{"compound": "an O vacancy near the interface of amorphous Al2O3 on amorphous SiO2", "system": "5.2 Å into the amorphous Al2O3 from interface 1, total charge 0, reaction: among the atoms of the O vacancy + H2, a step that breaks Al-O, Al-H, Al-H, Al-O, Al-H and Al-O and forms Al-O, Al-O, Al-O and Al-H", "method": "HISS", "remark": "one path at one site in one model; a more direct path may be much lower; not checked against measurements", "energy of the transition state with respect to the neutral site plus free H₂ [eV]": -0.89}